Computed values

According to DFT (PBE), a neutral In vacancy in InGaSbAs (P3m1) (36-atom cell, from the pure elements) has a formation energy E_f of 2.65 eV.
At the DFT (PBEsol) level, V(Pb)^0 (8-fold site) in Pb2 Pd3 S2 (R-3m, rhombohedral) (28-atom cell, from the pure elements) shows a formation energy E_f of 1.86 eV.